{"formula": "HfI4 on trimethylsilylated α-cristobalite SiO2(101) (2.4 OSiMe3 and 2.4 OH per nm²)", "case": "molecular adsorbate, areal density 0.61 nm⁻²", "xc": "ωB97M-V//r2SCAN+rVV10", "remark": "not checked against measurements; distant slab atoms move, so it may depend on the cell's size; one of several forms of this termination", "energy of adsorption, negative when adsorption is favorable [eV]": -0.69}
{"formula": "vitreous Al2SiO5", "case": "reaction Al-O + H2O → Al-OH + H-O of one molecule with one Al-O bond, breaking one 1.7 Å bond picked so that both TS and product lie low in energy, where the target Al has 4 bonds to O and the outgoing O has 2 to Al meeting at 126°", "xc": "PBE0-D3(BJ) on r2SCAN+rVV10 geometries", "remark": "not checked against measurements; a learned potential made the glass; other bonds change too; the search is unsure in glasses with a metal", "energy of the pre-reaction complex relative to the gas-phase molecule and the bare glass [eV]": -1.10}